First-principles data

| Compound | System | Functional | Result |
|---|---|---|---|
| solid BiGa(tBu)3(Et)3 | molecular solid, space group: P21/c, formula units per primitive cell: 4 | rev-vdW-DF2 | Ga-C bond length (avg.) 2.054 Å; Bi-C bond length (avg.) 2.283 Å; Bi-Ga bond length (avg.) 2.948 Å; closest approach of carbon and hydrogen atoms in different molecules 2.76 Å; minimum intermolecular H–H distance 2.23 Å; minimum intermolecular C–C distance 3.72 Å |
| solid Ga(CNtBu)(tBu)3 | molecular solid, space group: P21/c, formula units per primitive cell: 8 | rev-vdW-DF2 | Ga-C bond length (avg.) 2.068 Å; minimum intermolecular H–H distance 2.18 Å; closest approach of carbon and hydrogen atoms in different molecules 2.84 Å; minimum intermolecular C–C distance 3.69 Å |